DFT results

MoW2Ta2 in R3m, point defect Ag_Mo, 1 out of 7 by DFT-PBEsol => density of electronic states g(E) within roughly 0.4 eV on either side of the Fermi level 0.583 states/eV per atom
Ir4GeSi3 in Pmc21 by TPSS (remark: doubtful) => density of electronic states g(E) within roughly 0.4 eV on either side of the Fermi level 0.407 states/eV per atom
tungsten in Im-3m by TPSS => density of electronic states g(E) within roughly 0.4 eV on either side of the Fermi level 0.481 states/eV per atom
dhcp aluminum in P63/mmc, point defect v_Al^{0} (site 1 of 2), 36 atoms/cell by SCAN => density of electronic states g(E) within roughly 0.4 eV on either side of the Fermi level 0.405 states/eV per atom
cobalt in Fm-3m, point defect H_i^{0}, 27 atoms/cell by DFT-r2SCAN => density of electronic states g(E) within roughly 0.4 eV on either side of the Fermi level 0.716 states/eV per atom, spin polarization near the Fermi level -65.50 %, net magnetic moment of the simulation cell (spin only) 49.19 Bohr magnetons, largest local spin magnetic moment μ_spin 1.958 Bohr magnetons
CuSrSb in P63/mmc, point defect Sn_Sb, 1 out of 8 by DFT-PBE => density of electronic states g(E) within roughly 0.4 eV on either side of the Fermi level 0.153 states/eV per atom
α-yttrium trialuminide, point defect v_Y^{0}, 24 atoms/cell by DFT-r2SCAN => density of electronic states g(E) within roughly 0.4 eV on either side of the Fermi level 0.393 states/eV per atom
NbTa5C3 in Cm, tantalum-site vanadium (site 1 of 5), with 20% vanadium by DFT (LDA) => density of electronic states g(E) within roughly 0.4 eV on either side of the Fermi level 0.410 states/eV per atom
MoNb2CN2 in P-6m2, point defect In_Mo, 1 out of 4 by DFT-PBE => density of electronic states g(E) within roughly 0.4 eV on either side of the Fermi level 0.383 states/eV per atom
B2 RuAl in Pm-3m, neutral Ru vacancy, 32-atom cell by r2SCAN+SOC => density of electronic states g(E) within roughly 0.4 eV on either side of the Fermi level 0.660 states/eV per atom
Cu6PtNi in P-6m2 by DFT-PBEsol => density of electronic states g(E) within roughly 0.4 eV on either side of the Fermi level 0.583 states/eV per atom
TaW in Cmmm, neutral N interstitial, 32-atom cell by DFT-r2SCAN => density of electronic states g(E) within roughly 0.4 eV on either side of the Fermi level 0.584 states/eV per atom
MoW2TaS8 in P3m1, point defect S_W^{0} (site 2 of 2), 36 atoms/cell by r2SCAN+rVV10 => density of electronic states g(E) within roughly 0.4 eV on either side of the Fermi level 0.226 states/eV per atom
ZrTiGe2 in Pmma by DFT-PBE => density of electronic states g(E) within roughly 0.4 eV on either side of the Fermi level 0.547 states/eV per atom
MoNbB4 in Pmmm by DFT-PBEsol => density of electronic states g(E) within roughly 0.4 eV on either side of the Fermi level 0.408 states/eV per atom
LiNb2O5 in P2/m by DFT-r2SCAN => density of electronic states g(E) within roughly 0.4 eV on either side of the Fermi level 0.185 states/eV per atom
TaNb2MoAs8 in Cm by DFT-PBEsol => density of electronic states g(E) within roughly 0.4 eV on either side of the Fermi level 0.289 states/eV per atom
Pt2SSe2Te in Pm, As substituting for Te, 25% As by PBE+D3(BJ) => density of electronic states g(E) within roughly 0.4 eV on either side of the Fermi level 0.265 states/eV per atom
Ta4Nb2N3 in C2/m, Sb substituting for Ta, 25% Sb by LAK => density of electronic states g(E) within roughly 0.4 eV on either side of the Fermi level 0.293 states/eV per atom
nickel monosilicide in Pmmn, point defect Au_Ni, 1 out of 16 by DFT-PBEsol => density of electronic states g(E) within roughly 0.4 eV on either side of the Fermi level 0.336 states/eV per atom
LaIrGe3 in I4mm, Sb substituting for Ge (5-fold site), 1 in 15 by DFT (LDA) => density of electronic states g(E) within roughly 0.4 eV on either side of the Fermi level 0.338 states/eV per atom
rock-salt hafnium carbide, point defect H_i^{0}, 32 atoms/cell by DFT-r2SCAN => density of electronic states g(E) within roughly 0.4 eV on either side of the Fermi level 0.122 states/eV per atom
cubic Laves phase Zn2Hf, point defect v_Hf^{0}, 24 atoms/cell by revTPSS (remark: doubtful) => density of electronic states g(E) within roughly 0.4 eV on either side of the Fermi level 0.708 states/eV per atom
delta3-molybdenum mononitride, point defect S_N (site 2 of 2), with 12.5% sulfur by rVV10 => density of electronic states g(E) within roughly 0.4 eV on either side of the Fermi level 0.435 states/eV per atom
CoNi4Si10 in Immm by DFT-PBE => density of electronic states g(E) within roughly 0.4 eV on either side of the Fermi level 0.229 states/eV per atom
tantalum in Im-3m by DFT-PBEsol => density of electronic states g(E) within roughly 0.4 eV on either side of the Fermi level 1.304 states/eV per atom
fluorite-type lutetium dihydride in Fm-3m, point defect H_i^{0}, 24 atoms/cell by DFT-PBE => density of electronic states g(E) within roughly 0.4 eV on either side of the Fermi level 0.176 states/eV per atom
Al5CuMoW in P4/mmm, point defect Mo_Cu^{0}, 32 atoms/cell by r2SCAN+rVV10 => density of electronic states g(E) within roughly 0.4 eV on either side of the Fermi level 0.305 states/eV per atom
L11 CuPt by LAK => density of electronic states g(E) within roughly 0.4 eV on either side of the Fermi level 0.464 states/eV per atom
NbSSe, point defect Ta_Nb in a sheet, biaxial strain ε∥ = +1%, Ta doping level 25% by DFT-r2SCAN (remark: doubtful) => density of electronic states g(E) within roughly 0.4 eV on either side of the Fermi level 0.604 states/eV per atom
TiMoS3Te in P3m1 by DFT (LDA) (remark: doubtful) => density of electronic states g(E) within roughly 0.4 eV on either side of the Fermi level 0.478 states/eV per atom
AlPdHf in F-43m, point defect Ag_Pd, with 6.25% silver by PW91 (remark: doubtful) => density of electronic states g(E) within roughly 0.4 eV on either side of the Fermi level 1.073 states/eV per atom